Al2NP [Pmma]; rev-vdW-DF2; enthalpy of formation -0.69 eV/atom
BiInCl6 [#148]; vdW-DF-cx; enthalpy of formation -1.24 eV/atom
Zr2NbSb [#40]; PET-OMAD-S (machine-learned potential); enthalpy of formation -0.42 eV/atom
CrFe2Ru [I4/mmm]; RPA@PBEsol (remark: doubtful: it includes the strain energy of another functional's geometry); enthalpy of formation 0.14 eV/atom
Fe2NiAl3 [#123]; TM; enthalpy of formation -0.44 eV/atom
LiVRhTl [#216]; HSE06 hybrid DFT; enthalpy of formation -0.13 eV/atom
Y2WMoSi2C [#8]; SOGGA11; enthalpy of formation -0.71 eV/atom
Ag8Cu [#164]; r2SCAN meta-GGA; enthalpy of formation 0.04 eV/atom